Q: What does DFT-PBE give for TiSiO₄ (titanium orthosilicate) (space group I4₁md) (-0.75% biaxial strain in the (100) plane)?
A: The calculated direct band gap is 1.621 eV.

Task: estimate the WC result for BaLiAgGeSe₄ (space group I4̄) (+2% uniaxial strain along [001]).
Answer: calculated direct band gap 0.681 eV

Q: What does HSE06@PBE give for LiNbO₃ (LN) (space group Pna2₁)?
A: The calculated direct band gap is 5.158 eV.
In the lab, LiNbO3 (R3c) shows a smallest direct gap of 3.9 eV (single crystal, 298 K, direct transition).

Q: What does BLYP give for Zr₂TiO₆ (space group P3̄m1)?
A: The calculated direct band gap is 2.055 eV.